compound & case & method & remark & result \\
\hline
Ti-substituted Pbca HfO2 (antipolar orthorhombic), Ti/(all cations) = 18.8% & zero stress, one Hf26Ti6O64 special quasirandom structure (SQS) & DFT (r2SCAN) & not checked against measurements & relative energy with respect to the ferroelectric Pca2_1 phase -3.9 meV per formula unit \\
decomposition of adsorbed RhF to Rh and F adatoms on Rh(111) precovered with 4.0 × 10¹⁴ I atoms/cm² & surface cell area 1.01 nm² & RPBE//rev-vdW-DF2 & this method puts whole depositions too far uphill & reaction energy for separately adsorbed reactants and products 0.28 eV \\
C2H2(a) → 2 CH(a) over Cu(111) & - & optB88-vdW//rev-vdW-DF2 & the same calculation in rev-vdW-DF2 missed its lab check; the saddle has no imaginary mode on a rigid slab & reaction barrier measured from the adsorbed reactant 2.07 eV; E_a,app (from the gas-phase reactant) 0.74 eV \\
B-doped wurtzite AlN with B on 4.17% of cation sites & (0001) film, in-plane biaxial strain -2%, a single quasi-random Al46B2N48 configuration, best (lowest) unconstrained path found for reversing P in 48 f.u. & HSE06 on r²SCAN+rVV10 geometries & not checked against measurements & energy barrier for polarization reversal 91.5 meV per formula unit \\
amorphous indium gallium zinc oxide with an atomic ratio of In:Ga:Zn = 2:1:3 & O atom (bonded to 3 In and 1 Zn; 3.75 Å from the defect) at an O vacancy holding two H (charge +2; as one H on metal and a hydroxyl; the missing O was bonded to 1 In and 2 Zn; nearest metals Zn at 1.9 Å, In at 2.2 Å, Zn at 2.4 Å, In at 3.1 Å and Zn at 3.6 Å) & HSE06 on r²SCAN geometries & such values missed their lab check; a learned potential made the glass & ¹⁷O QCC (C_Q) -2.13 MHz \\
one W atom on free-standing pristine monolayer GaSe & at the transition state for passing through & r²SCAN+rVV10 & the top is a crossing of two electronic states & normal distance to the central plane of the 2D layer 3.78 angstrom; electrons lost by W according to Bader charge analysis 0.47 e; distance of closest approach between W and Se atoms 2.57 angstrom; distance of closest approach between W and Ga atoms 2.59 angstrom; deformation energy of the sheet 0.37 eV \\
gas-phase dissociation SiF2(OiPr) → SiF2 + OiPr & - & ωB97M-V//ωB97X-D3(BJ) & not checked against measurements & BDE at 0 K 2.71 eV \\
Pb-doped anatase TiO2 with 1 Pb substituting for Ti and 1 oxygen vacancy per 12 formula units & relaxed to zero stress, lowest-energy configuration sampled, SG P1 & DD-PBE0 on r²SCAN+rVV10 geometries & not checked against measurements; the anatase cell is partly reconstructed & theoretical energy gap 4.02 eV \\
the gas-phase dissociation Sb(vinyl)Cl2 → SbCl2 + C2H3 & - & r²SCAN-D4//ωB97X-D3(BJ) & not checked against measurements & BDE at 0 K 2.59 eV \\
gas-phase reaction Al(CH3CH(CH3)O)(CH3)2 + SiH(OSiH3)3 → Al(Si(OSiH3)3)(CH3)2 + CH3CH(CH3)OH & second reactant: a molecular model of a hydride; surface modeled: silica & r²SCAN-D4//ωB97X-D3(BJ) & not checked against measurements; another of the model's groups binds in the highest saddle, which may lie too low & TS enthalpy at 298 K relative to separated reactants (singlet pathway, step 2 of 2) 110.8 kJ mol⁻¹ \\
CH2NH* decomposition to CH2* + NH* on an Al-terminated γ-TiAl(110) slab & - & rev-vdW-DF2 & - & stretched C-N bond length in the TS geometry (bond breaking) 1.86 angstrom; absolute value of the transition-state imaginary frequency, frozen slab 605 cm⁻¹; net Bader charge on the adsorbate in the activated complex -2.06 e; ZPE correction to E_a,fwd -0.09 eV \\
low-density amorphous InGaZnO4 (5.53 g/cm³) & Zn atom (bonded to 6 O; 3.95 Å from the defect) at an O vacancy (charge 0; the missing O was bonded to 2 In and 1 Ga; nearest metals Ga at 1.8 Å, In at 1.8 Å, In at 2.7 Å, Ga at 2.9 Å and Zn at 3.3 Å) & LAK on r²SCAN geometries & such values missed their lab check; a learned potential made the glass & ⁶⁷Zn NMR quadrupolar coupling parameter C_Q -29.2 MHz \\